compound, system, method, remark, result
gaseous CHBrI2, name: bromodiiodomethane, binary-encounter-Bethe (BEB) theory on G0W0 levels//ωB97X-D3(BJ), this method missed its lab check, maximum total EI cross section 17.6 Å²
"bare cubic TaN(100), distorted", "surface Ta atom (bonded to 5 N, and to C of the adsorbate; 0.6 Å below the adsorbate-free surface's top heavy atom; one of 2 alike) beside reacted CF2 (split into C (on N and Ta) and 2 × F (on Ta)), coverage 0.65 per nm²", PBEsol ΔSCF on r2SCAN+rVV10 geometries, "its lab check passed, but had no case like this; the thin slab distorts; the surface is metastable, as it has a lower form; the slab is probably too thin, so it may be 0.4 eV off; other products may be lower", Ta 4f7/2 chemical shift referenced to the substrate's own Ta 4f7/2 line -0.09 eV